Calculated properties

When the Sc-Ta pair (Sc_Hf–Ta_Hf) in monoclinic HfO2 (charge -1, spin 1/2, about C1 symmetry, nucleus: O with 3 Hf at 2.13 to 2.25 Å and 1 Ta at 2.18 Å, 2.18 Å from the atom with the most spin) is calculated with DD-PBE0 on HSE06 geometries, the isotropic ¹⁷O hyperfine coupling a is 0.53 MHz, the axial ¹⁷O hyperfine coupling b (A∥ = a + 2b) is -4.26 MHz and the net spin on the atom (in its Voronoi cell) is 0.043 electrons.
We ran HSE06 on the La-Cu pair (La_Al–Cu_i) in alpha-Al2O3 in R-3c (charge 0, spin 1/2, about C1 symmetry, nucleus: O with 4 Al at 1.85 to 1.99 Å, 2.4 Å from the atom with the most spin) (remark: this charge is never the stable one) and found that its isotropic ¹⁷O hyperfine coupling a is -70.3 MHz, its axial ¹⁷O hyperfine coupling b (A∥ = a + 2b) is -7.94 MHz, its quadrupole coupling eQVzz/h of ¹⁷O is 2.42 MHz, its field-gradient asymmetry η is 0.55, its net spin on the atom (in its Voronoi cell) is 0.055 electrons and its net s spin on the atom (in its PAW sphere) is 0.007 electrons.